Co$_{3}$SeS$_{5}$ in P2$_{1}$; r²SCAN; volume 15 A^3/atom
Nb2S in Fmm2; r2SCAN+D4; volume 17 A^3/atom